First-principles data

CaYAgZn in P4mm | r²SCAN | width of the energy range where the principal components of Re ε differ in sign: 0.00 eV | ⟨ε_2^inter⟩ (800–2500 nm): 39
AgAu4Sb in Cmmm | r²SCAN | width of the energy range where the principal components of Re ε differ in sign: 0.00 eV | ⟨ε_2^inter⟩ (800–2500 nm): 34